Computed values

Within r2SCAN meta-GGA, a neutral Fe monovacancy in tetragonal Fe6AlSi (space group #123) (1b site (0, 0, 0.5), under Fe-rich conditions) is found to have an energy of formation of 1.6 eV. A neutral O monovacancy in tetragonal CuO (space group #131) (O-rich chemical potentials) was studied in r2SCAN meta-GGA, where its energy of formation equals 2.7 eV. Within r2SCAN meta-GGA, a neutral In vacancy in Ag2InBSe4 (space group I-4) (In-rich) is found to have an energy of formation of 3.3 eV. Within r2SCAN+rVV10, a neutral Sb monovacancy in monoclinic ordered CdSnSb0.5As1.5 (space group #5) (Sb-rich chemical potentials) is found to have an energy of formation of 1.6 eV. Within r2SCAN meta-GGA, a neutral Zn monovacancy in orthorhombic ZnSiN2 (space group #33) (Zn-rich chemical potentials) is found to have an energy of formation of 5.2 eV. A neutral O monovacancy in kusachiite (Bi2CuO4) (O-rich chemical potentials) was studied in r2SCAN meta-GGA, where its energy of formation equals 3.3 eV. A neutral Zn monovacancy in spinel ZnIn2O4 (space group #227) (Zn-rich chemical potentials) was studied in r2SCAN meta-GGA, where its energy of formation equals 7.4 eV. Within r2SCAN meta-GGA, a neutral Ge monovacancy in pseudowollastonite-type SrGeO3 (space group #15) (4e (0, 0.84, 0.25), Ge-rich environment) is found to have an energy of formation of 7.9 eV.